Calculations on SiPN (No. 62) with optB86b-vdW yield a density of 2.85 g/cm³ and an energy above competing phases of 148 meV/atom.
With r²SCAN+rVV10, we obtain for Na₃HI₂ (No. 15) a density of 3.30 g/cm³, an energy above competing phases of 29 meV/atom and a cohesive energy of 2.49 eV/atom.
With r²SCAN+rVV10, we obtain for W3TeSe5 (R3m) a density of 9.24 g/cm³, an energy above competing phases of 24 meV/atom and a cohesive energy of 5.08 eV/atom.
With DFT (r2SCAN), we obtain for PaAuIn (No. 216) a density of 11.47 g/cm³, an energy above competing phases of 46 meV/atom and a cohesive energy of 4.43 eV/atom.
With DFT (r2SCAN), we obtain for La₃Th₂Si₃C (No. 193) a density of 6.94 g/cm³, a cohesive energy of 5.56 eV/atom and a states at Fermi level of 0.441 per eV per atom.
Calculations on Li2YSiN3 (P-1) with DFT (r2SCAN) yield a density of 3.56 g/cm³ and a cohesive energy of 4.97 eV/atom.
With DFT (r2SCAN), we obtain for Ba2Sr2Ca2H7Cl4F (Pmm2) a density of 3.42 g/cm³, an energy above competing phases of 40 meV/atom and a cohesive energy of 3.61 eV/atom.
With DFT (r2SCAN), we obtain for La₂Pt₄Ge₃P (No. 6) a density of 11.38 g/cm³, an energy above competing phases of 31 meV/atom, a cohesive energy of 5.62 eV/atom and a states at Fermi level of 0.50 per eV per atom.
Calculations on Ta₂ReOs₄GeB₂ (No. 127) with DFT (r2SCAN) yield a density of 17.84 g/cm³, a cohesive energy of 7.60 eV/atom and a states at Fermi level of 0.401 per eV per atom.
With DFT (r2SCAN), we obtain for Li₂PdAl (No. 216) a density of 4.38 g/cm³, an energy above competing phases of 11 meV/atom, a cohesive energy of 3.23 eV/atom and a states at Fermi level of 0.35 per eV per atom.
With DFT (r2SCAN), we obtain for Ir3S8 (R-3) a density of 7.53 g/cm³, an energy above competing phases of -13 meV/atom and a cohesive energy of 4.53 eV/atom.
Calculations on AlCrVO₇ (No. 2) with DFT (r2SCAN) yield a density of 3.16 g/cm³, an energy above competing phases of -11 meV/atom and a cohesive energy of 5.57 eV/atom.